Calculated properties

half-Heusler HfRhAs, (110) surface, 10.6 Å film by GAM → surface energy 1.41 J/m²
Ti3Se2S3Te (space group P1) by rev-vdW-DF2 → calculated band gap 0.00 eV
InCrS3 (space group Cmc21), sheet, 1 layer by LDA+U → net moment 0.60 μB per atom
Sc5Sb4Se (space group I4/m) by r2SCAN+SOC → density of states within about 0.4 eV of the Fermi level 0.326 states/eV per atom
La2YAg (space group C2/m), neutral Ag interstitial, 32-atom cell by r2SCAN+D3(BJ)-ATM → density of states within about 0.4 eV of the Fermi level 1.045 states/eV per atom
U2N2Te (space group I4/mmm) by mBEEF → net moment 0.80 μB per atom
CdZn2Te3 (space group C222_1) by r2SCAN+rVV10 → calculated widest gap near the Fermi level 1.546 eV, calculated gap between filled and empty levels 1.546 eV
TiPdSi (space group Pnma), bismuth on the titanium site (Bi_Ti), 1 in 8 by PET-OMat-S (machine-learned potential) → substitution energy 3.60 eV
VRu3Ge2 (space group P4/mmm), (101) surface, 11.3 Å film by HSE06 hybrid DFT → density of states within about 0.2 eV of the Fermi level 0.267 states/eV per atom, spin polarisation near the Fermi level -13.25 %, largest spin moment on one atom 0.874 μB
NiAu4Ag (space group P4/mmm), (101) surface, 11.1 Å film by r2SCAN meta-GGA → work function 4.96 eV
ordered MgBr0.5I1.5 (space group Pm), neutral interstitial oxygen (O_i), 24-atom cell, from the pure elements by r2SCAN+D3(BJ) → defect formation energy -0.56 eV
Ce4Rh12Si (space group Im-3m), neutral Rh vacancy (12-fold site), 34-atom cell, from the pure elements by r2SCAN meta-GGA → defect formation energy 1.42 eV
WFeIr2 (space group I4/mmm), (100) surface, 3.8 Å film by DFT (PBEsol) → net moment 0.64 μB per atom
CaGa4 (space group I4/mmm), (100) surface, 6.5 Å film by r2SCAN+D3(BJ)-ATM → density of states within about 0.2 eV of the Fermi level 0.477 states/eV per atom
Ti5Sn3 (space group P6_3/mcm), lutetium on the titanium site (Lu_Ti) (8-fold site), 1 in 20 by BLYP → density of states within about 0.4 eV of the Fermi level 0.984 states/eV per atom
Li6P2Te7Se (space group Pm) by DFT (PBEsol) (remark: doubtful: the cell and its end members may not have kept one structure) → energy of mixing from Li3PSe4 and Li3PTe4 in the Pmn21 structure 3.598 meV/atom
Ca2MnPd9 (space group P4/mmm), neutral interstitial hydrogen (H_i), 24-atom cell, from the pure elements by DFT (PBEsol) → defect formation energy -0.72 eV
Hf2Ta2C3 (space group R3m) by HSE06 hybrid DFT (remark: doubtful: it includes the strain energy of another functional's geometry) → energy of formation -0.80 eV per atom
Au7Cu2 (space group P-62m) by r2SCAN meta-GGA → lattice constant a 7.751 Å, lattice constant c 2.842 Å, density 16.91 g/cm³, mean distance to the nearest neighbour 2.731 Å, shortest distance between two atoms 2.654 Å
Pt2Cu4Al9 (space group R3) by HSE06 hybrid DFT → density of states within about 0.4 eV of the Fermi level 0.187 states/eV per atom
Ti2MnPd9 (space group P4/mmm) by DFT (PBEsol) → density of states within about 0.4 eV of the Fermi level 0.562 states/eV per atom, spin polarisation near the Fermi level 13.74 %, largest spin moment on one atom 3.960 μB
Hf4TiMoSi4 (space group P4/m) by mBEEF → density of states within about 0.4 eV of the Fermi level 0.497 states/eV per atom, energy of mixing from Hf5MoSi4 and Ti5MoSi4 in the P4/m structure -16.87 meV/atom
Sc3Ga (space group Pm-3m) by r2SCAN+SOC → volume 20.9 Å³ per atom
Zr8C3N5 (space group Cm) by r2SCAN meta-GGA → lattice constant a 5.681 Å, lattice constant b 3.280 Å, lattice constant c 21.48 Å
CsZnInP2 (space group C2/m) by BEEF-vdW (remark: doubtful: it includes the strain energy of another functional's geometry) → energy of formation -0.33 eV per atom
Sc6Cd5Si (space group Cmmm) by MACE-MPA-0 (machine-learned potential) → elastic Debye temperature 269.7 K
BaZrO3 (barium zirconium oxide) (space group R-3c), (10-10) surface, 6.8 Å film by DFT (PBEsol) → electron affinity 1.65 eV
SnGeSSe3 (space group P3m1), neutral germanium on the tin site (Ge_Sn) (next to 3 S and 3 Se), 36-atom cell, from the pure elements by rVV10 (remark: doubtful: it relaxed to a cell whose proportions differ from the given one's by over 8%) → defect formation energy 0.71 eV
BiSb5Te9 (space group P3m1), neutral Te vacancy (site 9 of 9), 45-atom cell, from the pure elements by HSE06+D3(BJ) (remark: doubtful: it includes the strain energy of another functional's geometry) → defect formation energy 2.13 eV
InAl3As2Sb2 (space group P3m1), (11-20) surface, 8.5 Å film by r2SCAN meta-GGA → ionization potential 5.19 eV
HfW3N2 (space group P4mm), neutral tungsten-site vacancy (V_W) (site 3 of 3), 24-atom cell by rev-vdW-DF2 → density of states within about 0.4 eV of the Fermi level 0.471 states/eV per atom
Au5Ag4 (space group I4/mmm), (100) surface, 13.0 Å film by r2SCAN meta-GGA → work function 4.65 eV